Calculated properties

Q: What does PW91 give for Sn₂Cu₃Co₃ (R3̄m)?
A: The net spin moment is 0.42 Bohr magnetons per atom.

Q: What does GGA-PBEsol give for Ti₂BaSb₂S (P4/mmm) (+0.8% [001] uniaxial strain)?
A: The net spin moment is 0.27 Bohr magnetons per atom.

Task: estimate the HSE result for MnNBr (Cmmm) (at 6 gigapascals).
Answer: net spin moment 1.00 Bohr magnetons per atom

Q: What does GGA-PBEsol give for NbVO₄ (P4̄m2) (fixed ScNbO₄ cell)?
A: The net spin moment is 0.33 Bohr magnetons per atom.